Formula; Functional; Remark; Thermochemical threshold energy at 0 K [eV]
the gas-phase dissociative electron attachment e⁻ + Co(CO)(NO)(PH3) → Co(CO)(NO)⁻ + PH3; ωB97M-V//ωB97X-D3(BJ); "not checked against measurements; spin-contaminated"; -0.44